DFT results

Task: estimate the r2SCAN meta-GGA result for an AsGa4InP4(010) slab (Cm) (7.9-Å-thick slab).
Answer: ionization potential 5.5 eV